Simulation summary

ωB97X-D3(BJ) predicts that gaseous GeH3(NH2)⁺ (doublet, cation of: aminogermane) has a shortest centre–ligand Ge–H bond distance of 1.517 Å, a longest centre–ligand distance r_max(Ge–H) of 1.524 Å, a Ge–N distance of 1.978 Å, a smallest H–Ge–H valence angle of 116 °, a maximum H-Ge-H angle of 118 ° and a smallest hydrogen–germanium–nitrogen angle of 98 °.
PBE0-D3(BJ) gives gaseous GeH3(OMe) a smallest Ge-H interatomic distance, central atom to ligand of 1.521 Å, a longest Ge-H bond length, centre to ligand of 1.533 Å, a R(Ge-O), central atom-ligand of 1.776 Å, an IAO atomic charge at the Ge centre of 0.75 e and a QTAIM charge on the central Ge of 1.68 e.
ωB97X-D3(BJ) predicts that gaseous GeH2(AsH3)⁻ (doublet, rearranged, anion of: (arsine)dihydridogermanium) has a d_min(Ge–H) of 1.599 Å and a Ge–As distance of 3.642 Å.
ωB97X-D3(BJ) gives gaseous GeH2(NCMe)⁻ (doublet, in loosely held pieces, anion of: (acetonitrile)dihydridogermanium) a d_min(Ge–H) of 1.620 Å and a Ge–N distance of 6.252 Å.